Calculated properties

[DFT (LDA)] ZnSnN2 (space group R3m): formation enthalpy = -0.15 eV atom⁻¹